Calculated properties

compound  case  functional  remark  result
Si-I  defect pair of a nitrogen substitutional and a selenium substitutional, charge 0, C3v symmetry, local vibrational mode: the only one, 2-fold degenerate  r²SCAN  a nearby empty level may soften the modes too much  harmonic wavenumber 672 cm-1; harmonic wavenumber (64-site cell, one k-point) 653 cm-1; harmonic wavenumber (¹⁵N in place of ¹⁴N at the defect's N) 654 cm-1
α-cristobalite SiO2(101) with 4.9 single silanols per nm²  band of the rock of CH3 bonded to N (mixed with the antisymmetric deformation of CH3 bonded to N; the highest in wavenumber of 3 such; 2 modes per cell) at the reacting site after the step O-H* + HfCp(NMe2)3 → O-Hf(C5H5)(NMe2)2* + HNMe2, 1.6 nm² cell  PBEsol  such values missed their lab check in r2SCAN+rVV10; the product may have lower forms  harmonic wavenumber (intensity-weighted mean) 1232 cm-1